{"formula": "Mg2TiIn3S8", "sg": "R-3m", "xc": "HSE", "calculated E_LUMO − E_HOMO [eV]": 1.873, "maximum site-projected spin moment [Bohr magnetons]": 0.871}
{"formula": "U4Ir4GaSn", "sg": "P4/m", "xc": "HSE", "magnetic moment [μ_B/atom]": 0.82}